r²SCAN run on B2 rhodium aluminide, Bi-for-Al substitution, 1 out of 16 finished: ΔE_sub = 5.07 eV
HSE06 run on BaRuCoO5 (C2/c, #15), (010) face, 9.3 Å thick film (remark: doubtful) finished: maximum local spin moment = 2.977 μ_B
HISS run on WMoSeTe3, two-dimensional structure finished: theoretical largest E_g near the Fermi energy = 1.581 eV, theoretical energy gap between occupied and unoccupied states = 1.581 eV
HSE06 run on TiTa2Se4 (C2/m, #12) (remark: doubtful: it includes the strain energy of another functional's geometry) finished: formation enthalpy = -1.06 eV atom⁻¹
r2SCAN+D3(BJ) run on CaBiBS4 (C2/m, #12), two-dimensional structure, 2L finished: cleavage energy = 0.40 J/m²
HSE06 run on Cs2KMoCl6 (Fm-3m) finished: orientationally averaged effective hole mass (harmonic average) = 3.598 mₑ, maximum local spin moment = 2.534 μ_B
MACE-MPA-0 (machine-learned potential) run on Cd3TeSe2 (C2, #5) finished: formation enthalpy = -0.46 eV atom⁻¹
r2SCAN+D3(BJ) run on YbSi3 (I4/mmm, #139), neutral interstitial hydrogen (H_i), 64-site supercell finished: D(E) averaged from about 0.4 eV below to about 0.4 eV above E_F = 0.714 states/eV per atom